Relaxed structures from a DFT study of Mg on Ga's site next to a vacancy of As in GaAs (F-43m)

They can include metastable forms, forms that only their symmetry keeps from distorting, and reference structures, such as a clean host or a free molecule. Many lattices were held, and may come from another functional. Learned potentials proposed many of the starting structures, and made any amorphous part.

A supercell with the defect (107 As, 107 Ga and 1 Mg atoms, charge -2), relaxed in r2SCAN:
215
Lattice="0 0 -17.0037 17.0042 0 0 0 -17.0043 0" pbc="T T T"
Ga 3.3 -8.933 -16.955
Ga 5.307 -10.903 -16.904
As 1.426 -15.561 -15.611
As 7.071 -15.562 -15.602
As 12.756 -15.581 -15.601
As 4.229 -12.717 -15.581
As 9.9 -12.737 -15.598
As 15.612 -12.747 -15.61
As 1.475 -9.959 -15.602
As 12.755 -9.919 -15.598
As 4.3 -7.106 -15.572
As 9.926 -7.078 -15.585
As 15.616 -7.102 -15.607
As 1.437 -4.277 -15.605
As 12.762 -4.25 -15.597
As 7.09 -4.247 -15.585
As 4.252 -1.415 -15.599
As 9.92 -1.411 -15.597
As 15.596 -1.415 -15.601
As 7.105 -9.878 -15.537
Ga 2.836 -16.989 -14.194
Ga 8.498 -16.988 -14.191
Ga 0 -14.173 -14.178
Ga 11.327 -14.163 -14.195
Ga 5.661 -14.142 -14.185
Ga 8.5 -11.325 -14.162
Ga 14.185 -11.336 -14.194
Ga 0.046 -8.51 -14.202
Ga 11.34 -8.5 -14.179
Ga 2.849 -5.695 -14.185
Ga 8.513 -5.659 -14.168
Ga 14.191 -5.675 -14.194
Ga 0.011 -2.849 -14.198
Ga 5.671 -2.832 -14.18
Ga 11.343 -2.829 -14.179
Ga 14.169 -0.004 -14.183
Ga 2.806 -11.377 -14.123
Ga 5.72 -8.46 -14.115
As 4.25 -15.58 -12.763
As 9.921 -15.584 -12.764
As 15.584 -15.592 -12.761
As 12.756 -12.751 -12.772
As 4.256 -9.918 -12.752
As 15.608 -9.923 -12.775
As 1.426 -7.09 -12.754
As 12.762 -7.083 -12.766
As 4.259 -4.257 -12.761
As 15.592 -4.251 -12.765
As 9.929 -4.243 -12.752
As 1.421 -1.417 -12.777
As 7.088 -1.411 -12.765
As 12.756 -1.416 -12.756
As 1.394 -12.779 -12.714
As 7.085 -12.75 -12.75
As 9.926 -9.912 -12.75
As 7.118 -7.051 -12.701
Ga 14.179 -8.505 -11.357
Ga 2.835 -2.835 -11.355
Ga 11.334 -17.002 -11.339
Ga 2.835 -14.185 -11.322
Ga 8.502 -14.172 -11.34
Ga 14.165 -14.171 -11.347
Ga 5.666 -11.332 -11.332
Ga 11.342 -11.334 -11.348
Ga 16.994 -11.339 -11.322
Ga 2.843 -8.51 -11.332
Ga 8.52 -8.5 -11.313
Ga 0.002 -5.67 -11.345
Ga 5.672 -5.651 -11.312
Ga 11.345 -5.67 -11.339
Ga 8.502 -2.828 -11.337
Ga 14.174 -2.838 -11.34
Ga 0.001 -0.01 -11.349
Ga 5.666 0 -11.35
As 1.413 -15.605 -9.917
As 7.088 -15.599 -9.929
As 12.751 -15.587 -9.92
As 4.25 -12.757 -9.918
As 9.928 -12.755 -9.928
As 15.571 -12.758 -9.915
As 1.415 -9.921 -9.918
As 7.088 -9.918 -9.915
As 12.753 -9.918 -9.929
As 4.252 -7.083 -9.915
As 9.934 -7.08 -9.904
As 15.578 -7.083 -9.932
As 12.755 -4.251 -9.917
As 1.416 -4.245 -9.931
As 7.09 -4.235 -9.902
As 4.253 -1.421 -9.928
As 9.919 -1.415 -9.916
As 15.588 -1.42 -9.921
Ga 5.67 -14.187 -8.514
Ga 11.333 -14.171 -8.496
Ga 17.002 -14.176 -8.506
Ga 2.84 -11.332 -8.492
Ga 8.51 -11.342 -8.506
Ga 14.152 -11.335 -8.5
Ga 5.661 -8.511 -8.488
Ga 11.344 -8.507 -8.486
Ga 16.99 -8.501 -8.516
Ga 2.829 -5.661 -8.507
Ga 8.499 -5.673 -8.486
Ga 14.167 -5.673 -8.495
Ga 0.001 -2.838 -8.498
Ga 5.662 -2.826 -8.484
Ga 11.333 -2.839 -8.496
Ga 2.834 -0.018 -8.498
Ga 8.498 -0.004 -8.492
Ga 14.169 -0.002 -8.501
As 4.249 -15.595 -7.093
As 9.916 -15.589 -7.079
As 15.583 -15.591 -7.081
As 1.41 -12.761 -7.098
As 7.094 -12.777 -7.119
As 12.742 -12.753 -7.072
As 4.248 -9.921 -7.076
As 9.911 -9.919 -7.078
As 15.571 -9.919 -7.101
As 1.392 -7.074 -7.12
As 7.08 -7.089 -7.077
As 12.757 -7.087 -7.066
As 4.251 -4.256 -7.08
As 9.917 -4.251 -7.072
As 15.585 -4.253 -7.081
As 1.417 -1.427 -7.073
As 7.081 -1.411 -7.063
As 12.751 -1.419 -7.082
Ga 2.844 -14.161 -5.672
Ga 8.496 -14.166 -5.66
Ga 14.168 -14.171 -5.655
Ga 5.696 -11.374 -5.68
Ga 16.996 -11.329 -5.69
Ga 2.795 -8.471 -5.683
Ga 0.003 -5.673 -5.661
Ga 14.165 -2.839 -5.661
Ga 0.001 0 -5.656
Ga 11.33 -0.006 -5.66
Ga 5.663 -16.984 -5.644
Ga 11.317 -11.336 -5.647
Ga 8.454 -8.54 -5.636
Ga 14.187 -8.505 -5.647
Ga 5.627 -5.712 -5.641
Ga 11.319 -5.682 -5.644
Ga 2.834 -2.854 -5.648
Ga 8.486 -2.85 -5.642
As 1.422 -15.579 -4.255
As 15.593 -12.75 -4.255
As 4.208 -12.712 -4.277
As 1.414 -9.948 -4.306
As 4.233 -7.136 -4.251
As 12.746 -15.59 -4.242
As 7.064 -15.544 -4.221
As 9.897 -12.752 -4.225
As 7.026 -9.937 -4.243
As 12.751 -9.919 -4.243
As 9.888 -7.103 -4.24
As 15.619 -7.099 -4.224
As 1.418 -4.271 -4.227
As 7.067 -4.282 -4.24
As 12.752 -4.258 -4.239
As 4.251 -1.419 -4.242
As 9.908 -1.414 -4.238
As 15.585 -1.423 -4.243
Ga 2.84 -16.991 -2.83
Ga 8.486 -16.98 -2.828
Ga 14.182 -16.993 -2.83
Ga 11.322 -14.166 -2.829
Ga 0.08 -14.091 -2.827
Ga 5.633 -14.068 -2.833
Ga 8.431 -11.324 -2.843
Ga 14.184 -11.331 -2.83
Ga 3.153 -10.936 -2.785
Ga 0.093 -8.523 -2.835
Ga 11.317 -8.511 -2.823
Ga 8.412 -5.759 -2.792
Ga 2.84 -5.745 -2.845
Ga 14.19 -5.679 -2.83
Ga 5.659 -2.855 -2.823
Ga 0.004 -2.848 -2.83
Ga 11.319 -2.848 -2.825
Mg 5.225 -8.928 -2.637
As 1.559 -12.605 -1.515
As 4.247 -15.553 -1.425
As 15.624 -15.55 -1.438
As 9.857 -15.524 -1.4
As 12.751 -12.748 -1.419
As 6.877 -12.531 -1.356
As 9.883 -9.913 -1.416
As 15.62 -9.921 -1.426
As 1.639 -7.299 -1.353
As 6.958 -7.213 -1.44
As 12.755 -7.089 -1.418
As 4.255 -4.29 -1.418
As 9.884 -4.285 -1.429
As 15.648 -4.311 -1.401
As 1.422 -1.419 -1.419
As 7.079 -1.415 -1.419
As 12.753 -1.416 -1.416
Ga 0.009 -16.989 -0.013
Ga 5.655 -16.985 -0.017
Ga 11.312 -16.974 -0.014
Ga 14.185 -14.163 -0.013
Ga 2.816 -14.102 -0.037
Ga 8.376 -14.039 -0.029
Ga 0.06 -11.36 -0.04
Ga 11.318 -11.32 -0.017
Ga 8.47 -8.457 0.002
Ga 14.189 -8.517 -0.018
Ga 0.131 -5.796 -0.037
Ga 5.716 -5.703 -0.004
Ga 11.334 -5.667 -0.006
Ga 2.853 -2.853 -0.019
Ga 14.201 -2.857 -0.014
Ga 8.502 -2.837 -0.006
